First-principles data

crystal & space group & theory & remark & formation energy [eV/atom] \\
\hline
cubic Sr6ZrO8 & Fm-3m & r²SCAN & - & -3.20 \\
CdZnTe2 & P3m1 & HSE & doubtful: it includes the strain energy of another functional's geometry & -0.30 \\
hexagonal Ti3N & P6322 & WC & - & -1.19 \\
In2AlP3 & Cm & GGA-PBEsol & - & -0.06 \\
hexagonal Hf2GaB6 & P6/mmm & HSE & - & -0.47 \\
triclinic Al2Sn2Si2O11 & P-1 & rVV10 & - & -2.40 \\
rhombohedral TiCrC2 & R3m & RPA@r2SCAN & - & -0.41 \\
tetragonal NaTaN2 & I-42d & r²SCAN & - & -1.12 \\